First-principles data

Compound & Space group & Case & Functional & Result \\
\hline
MoRh$_2$Cu & I4/mmm & - & r2SCAN & cell length a 3.866 Å; lattice parameter c 7.282 Å; volumetric mass density 11.15 g cm⁻³; nearest-neighbor distance averaged over all atoms 2.655 Å; mean interatomic distance between rhodium and its 12 nearest neighbouring atoms 2.681 Å \\
Pd$_{25}$Ge$_9$ & P$\bar{3}$ & Au at the Pd position (next to 3 Ge and 9 Pd), 1 in 25 & r2SCAN & cell length a 7.417 Å; lattice parameter c 10.68 Å; average distance from the dopant site to its 12 nearest neighbors 2.796 Å; atomic volume change ΔΩ/Ω$_0$ 0.648 % \\
MgZn$_4$S$_4$Te & R3m & - & HSE06 & cell length a 3.976 Å; lattice parameter c 48.68 Å; volumetric mass density 4.049 g cm⁻³; nearest-neighbor distance averaged over all atoms 2.388 Å; separation of the closest pair of atoms 2.329 Å \\
Cu$_3$SbSe$_4$ & I$\bar{4}$2m & Pb at the Cu position (site 2 of 2), 8.33% Pb & r2SCAN & cell length a 5.744 Å; lattice parameter c 11.50 Å; average distance from the dopant site to its 4 nearest neighbors 2.883 Å; atomic volume change ΔΩ/Ω$_0$ 4.800 % \\